Computed values

According to r2SCAN+rVV10, Sn2Au2La8CsAs5Te2 [R-3m] has a shear modulus of 31 GPa and a Young's modulus of 79 GPa.
At the r2SCAN+rVV10 level, Bi15RuLa32Sb15Te [Pm-3m] shows a shear modulus of 32 GPa and a Young's modulus of 81 GPa.
At the DFT (r2SCAN) level, InS [Pnnm] shows a shear modulus of 20 GPa and a Young's modulus of 47 GPa.
According to r2SCAN+rVV10, Ta3LaSe6 [P63/mcm] has a shear modulus of 40 GPa and a Young's modulus of 102 GPa.